DFT results

HSEsol gives Ir₃Ga₂Al(101) surface (P4/mmm, tetragonal) (slab thickness = 8.6 Å) (remark: doubtful: it includes the strain energy of another functional's geometry) a surface formation energy of 2.46 J/m^2.